CuAl₃ (R3̄m, rhombohedral) by MS-B86bl => density of states N(E) averaged over approximately EF ± 0.2 eV 0.364 states/eV per atom
BaPd2Al (Pmmn), (100) surface, 6.5 Å film by MS-PBEl => density of states N(E) averaged over approximately EF ± 0.2 eV 0.480 states/eV per atom
TiTaSn, (001)-oriented film, approx. thickness 7 Å, Sb instead of the outermost Sn by r2SCAN meta-GGA => density of states N(E) averaged over approximately EF ± 0.2 eV 0.639 states/eV per atom
V₅W₂Cr (I4/mmm, tetragonal), (100) surface, 10.6 Å thick by HSE06 hybrid DFT => density of states N(E) averaged over approximately EF ± 0.2 eV 0.813 states/eV per atom
YCo₂Ge₂ (P4/nmm, tetragonal), (100) surface, 6.0 Å thick by r2SCAN meta-GGA => density of states N(E) averaged over approximately EF ± 0.2 eV 0.616 states/eV per atom
Ag₃Cu₇ (P4/mmm, tetragonal) by HSE06 hybrid DFT => density of states N(E) averaged over approximately EF ± 0.2 eV 0.249 states/eV per atom
WMo2O8 (P-3m1), sheet, 2 layers by MS1 => density of states N(E) averaged over approximately EF ± 0.2 eV 0.253 states/eV per atom
InAl₂C (P6₃/mmc, hexagonal), (101̄0) surface, 13.5 Å thick by DFT-LDA => density of states N(E) averaged over approximately EF ± 0.2 eV 0.236 states/eV per atom